orthorhombic silver copper zirconium sulfide AgCuZrS3 [Cmcm]
functional: PBE
mass per unit volume: 5.289 g/cc
mean nearest-neighbor separation: 2.450 Å
cell parameter a: 3.672 Å
unit-cell parameter b: 12.47 Å
lattice parameter c: 9.838 Å
mean Ag-site bond distance (CN = 13): 3.196 Å

rhombohedral scandium aluminum oxide ScAl3O6 [R3]
functional: PBEsol
mass per unit volume: 3.927 g/cc
mean nearest-neighbor separation: 1.904 Å
cell parameter a: 4.967 Å
lattice parameter c: 13.18 Å
mean Al-site bond distance (CN = 6): 1.923 Å

cubic ordered PbS0.5Se0.5 [Fd-3m]
functional: PBEsol
mass per unit volume: 8.067 g/cc
mean nearest-neighbor separation: 2.982 Å
cell parameter a: 12.01 Å

Pt3Ag2Cu7 [P-4m2]
functional: PBEsol
mass per unit volume: 13.08 g/cc
mean nearest-neighbor separation: 2.601 Å
cell parameter a: 3.707 Å
lattice parameter c: 11.51 Å
mean Pt-site bond distance (CN = 12): 2.653 Å

hexagonal TaWS2Se2 [P-6m2]
functional: PBE+D3(BJ)
mass per unit volume: 8.434 g/cc
mean nearest-neighbor separation: 2.501 Å
cell parameter a: 3.290 Å
lattice parameter c: 12.33 Å
mean W-site bond distance (CN = 6): 2.535 Å

Cr4O5 [Cmcm]
functional: PBE
mass per unit volume: 5.313 g/cc
mean nearest-neighbor separation: 2.025 Å
cell parameter a: 2.937 Å
unit-cell parameter b: 9.806 Å
lattice parameter c: 12.50 Å
mean first-shell distance ⟨R⟩ for the Cr site: 2.101 Å

monoclinic La2GeSiO7 [Cm]
functional: PBE
mass per unit volume: 4.739 g/cc
mean nearest-neighbor separation: 1.826 Å
cell parameter a: 7.381 Å
unit-cell parameter b: 9.642 Å
lattice parameter c: 4.928 Å
conventional-cell β: 101.4 deg

orthorhombic lead tin hafnium sulfide Pb2SnHfS6 [Amm2]
functional: PBEsol
mass per unit volume: 6.016 g/cc
mean nearest-neighbor separation: 2.498 Å
cell parameter a: 9.997 Å
unit-cell parameter b: 7.038 Å
lattice parameter c: 7.093 Å
mean Hf-site bond distance (CN = 4): 2.459 Å

monoclinic ScAlPAs [Cc]
functional: PBEsol
mass per unit volume: 3.092 g/cc
mean nearest-neighbor separation: 2.439 Å
cell parameter a: 8.429 Å
unit-cell parameter b: 8.474 Å
lattice parameter c: 6.756 Å
conventional-cell β: 127.7 deg

orthorhombic ordered Sn1.5Ge0.5C [Imm2]
functional: PBEsol
mass per unit volume: 6.455 g/cc
mean nearest-neighbor separation: 2.261 Å
cell parameter a: 3.759 Å
unit-cell parameter b: 11.44 Å
lattice parameter c: 5.418 Å
mean first-shell distance ⟨R⟩ for the Sn site: 2.224 Å

orthorhombic ordered Ba0.5Sr0.5O [Imma], atomic ordering with C2/m symmetry
functional: LDA
mass per unit volume: 5.753 g/cc
mean nearest-neighbor separation: 2.614 Å
cell parameter a: 7.478 Å
unit-cell parameter b: 10.59 Å
lattice parameter c: 7.494 Å

tetragonal iridium cobalt silicide IrCoSi4 [P4/mmm]
functional: PBEsol
mass per unit volume: 7.303 g/cc
mean nearest-neighbor separation: 2.330 Å
cell parameter a: 3.802 Å
lattice parameter c: 5.717 Å
mean Ir-site bond distance (CN = 8): 2.457 Å